DFT results

Q: What does GGA-PBEsol give for Hf4NiGa (space group I422)?
A: The single-crystal elastic constant C44 is 40.49 GPa, the direction-averaged ωp is 2.921 eV, the ab-plane unscreened plasma frequency is 2.356 eV, the bare c-axis plasma frequency ωp,c is 3.809 eV, the product of resistivity and electron mean free path, averaged over directions is 13.87 10⁻¹⁶ Ω m² and the (ρλ)_ab is 18.45 10⁻¹⁶ Ω m².

Task: estimate the HISS result for Al2S2Se (space group Imm2).
Answer: theoretical direct band gap 2.492 eV

Q: What does GGA-PBEsol give for AlRu3 (space group Fm-3m) (same cell size and shape as Fe3Al)?
A: The DOS within ~0.2 eV of EF is 0.929 states/eV per atom and the ⟨vF⟩ is 2.335 10⁵ m/s.

Q: What does BEEF-vdW give for V3S2 (space group I4/mmm) (at 3 GPa)?
A: The DOS within ~0.2 eV of EF is 0.699 states/eV per atom.

Task: estimate the r²SCAN result for Nb5Hf (space group C2/m) (same cell size and shape as TiNb5).
Answer: lowest ω_opt(Γ) (< 0 if imaginary) 95.67 cm^-1

Task: estimate the r2SCAN+D3(BJ) result for ThK2Br6 (space group P-31m) (uniaxially strained by +2% along [11-20]).
Answer: cell volume per atom 40 Å3/atom

Task: estimate the r²SCAN result for In4N2PSb (space group P3m1) ((0001)-plane biaxial strain: -3%).
Answer: cell length a 3.806 Å, theoretical density 6.224 g cm⁻³, mean NN distance 2.333 Å, minimum distance from In to its nearest neighbors 2.166 Å and perpendicular strain ε⊥ along the (0001) normal 2.818 %

Q: What does r2SCAN-L give for NiSbSe (space group Pmn2_1) (same cell size and shape as CuSbSe)?
A: The DOS within ~0.2 eV of EF is 0.651 states/eV per atom.